First-principles data

At the hybrid DFT (HSE06) level, NbWSi2C4 (P3m1, no. 156) (remark: without LO-TO splitting) shows a highest-frequency Γ mode without LO–TO splitting of 839 cm⁻¹.
According to DFT-PBEsol, K3SH (Pm-3m, no. 221) has a m_e* of 0.48 m_e.
At the MACE-MPA-0+D3(BJ) (machine-learned potential) level, LiMgGaO3 (Imm2, no. 44) shows a formation enthalpy of -2.45 eV atom⁻¹.
According to DFT (r2SCAN), PtAlO4 (Cmmm, no. 65) has a formation enthalpy of -1.66 eV atom⁻¹.